Calculated properties

When a Sc_Rh center in Rh (1 of 27 replaced) is calculated with DFT-HSE06 (remark: doubtful: it includes the strain energy of another functional's geometry), the substitution energy E_sub is -2.67 eV.
We ran DFT-HSE06 on Hg substituting for Cd in Mg3CdS4 (P-43m) (1 in 8) (remark: doubtful: it includes the strain energy of another functional's geometry) and found that its substitution energy E_sub is 1.06 eV.
We ran DFT-PBEsol on a Pt_Pd center (next to 6 Au and 6 Pd) in Pd5Au6 (#12) (1 of 15 replaced) and found that its substitution energy E_sub is 0.11 eV.
When a Ga_Al center (5-fold site) in Ti2CoCu3Al2 (#6) (1 of 8 replaced) is calculated with rev-vdW-DF2 (remark: doubtful: it includes the strain energy of another functional's geometry), the substitution energy E_sub is 0.11 eV.
We ran DFT-r2SCAN on a Hf_Lu center in M'-LuTaO4 (#13) (1 of 4 replaced) and found that its substitution energy E_sub is 2.16 eV.
We ran DFT-r2SCAN on an As_Sn center in In2SnS (#122) (1 of 8 replaced) and found that its substitution energy E_sub is -0.21 eV.
When a S_O center (site 2 of 3) in Ru2O5 (#15) (1 of 20 replaced) is calculated with DFT-HSE06 (remark: doubtful: it includes the strain energy of another functional's geometry), the substitution energy E_sub is 0.14 eV.
When a F_O center in Y2Sc6O (#225) (1 of 4 replaced) is calculated with OFR2 (remark: doubtful: it includes the strain energy of another functional's geometry), the substitution energy E_sub is 1.10 eV.
When Se substituting for Cl in CdSnSCl2 (Cmcm) (1 in 12) is calculated with DFT (LDA) (remark: doubtful: it includes the strain energy of another functional's geometry), the substitution energy E_sub is 2.17 eV.
We ran DFT-r2SCAN on a Zn_Co center in Zr3Co4Ge4 (#12) (1 of 12 replaced) and found that its substitution energy E_sub is 0.13 eV.
When Ge substituting for Sb in Y4As3Sb (Cmmm) (1 in 4) is calculated with PET-MAD-S 1.6 (machine-learned potential), the substitution energy E_sub is 1.07 eV.
When a Ni_Pt center in MnFe5PtPd (#38) (1 of 4 replaced) is calculated with PET-OMat-S (machine-learned potential), the substitution energy E_sub is 0.47 eV.